Task: estimate the PBE0@PBE result for the (010) surface of LaYO3 (space group P21/m) (5.7 Å film).
Answer: conduction band minimum below the vacuum level 0.81 eV

Task: estimate the DFT (LDA) result for Al at the Si position (site 1 of 2) in alpha-trisilicon tetranitride (space group P31c) (on 1 of 12 sublattice sites) (remark: doubtful).
Answer: net spin magnetization integrated over the cell 0.410 Bohr magnetons and largest local spin magnetic moment μ_spin 0.122 Bohr magnetons

Q: What does r²SCAN+rVV10 give for a freestanding sheet of BiSbSe2Te (space group R3m) (2-layer-thick film)?
A: The conduction band minimum below the vacuum level is 4.70 eV.

Task: estimate the DFT (LDA) result for a neutral N vacancy in rock-salt TiN (space group Fm-3m) (32-atom cell).
Answer: DOS near E_F (about ±0.4 eV) 0.410 states/eV per atom

Task: estimate the hybrid DFT (HSE06) result for ClCs2PTi(11-20) surface (space group P-6m2) (film thickness 4.3 Å).
Answer: magnetization M 0.40 μB per atom

Task: estimate the DFT-PBEsol result for the (111) surface of MgZr3 (space group Pm-3m) (7.7 Å film).
Answer: specific surface energy 1.68 J/m²

Task: estimate the DFT (r2SCAN) result for the (100) surface of TiMo (space group Cmmm) (7.8 Å film).
Answer: WF 3.63 eV

Q: What does DFT (r2SCAN) give for Al substituting for Ge (next to 4 Ge) in Ge3Sn (space group P-4m2) (16.7% Al)?
A: The a is 4.187 angstrom, the c is 5.919 angstrom, the avg. dopant–NN distance (4 neighbors) is 2.508 angstrom and the per-atom volume change ΔV/V_0 is 0.697 %.

Q: What does DFT-PBEsol give for Zr2CN (space group P4/mmm)?
A: The formation energy is -1.48 eV/atom.

Task: estimate the PBE+D3 result for a neutral Zn vacancy in Zn2SSe (space group P-4m2) (32-atom cell) (remark: doubtful: the moment doesn't fit the electron count, so bands are partly filled on this k-mesh).
Answer: net spin magnetization integrated over the cell 0.886 Bohr magnetons and largest local spin magnetic moment μ_spin 0.208 Bohr magnetons

Q: What does PET-MAD-S 1.6 (machine-learned potential) give for GePdPt7Si7 (space group P1)?
A: The formation energy is -0.65 eV/atom.

Task: estimate the DFT-PBEsol result for a freestanding sheet of Ga3In3SSe2Te3.
Answer: average in-plane Young's modulus Y_2D 50.76 N/m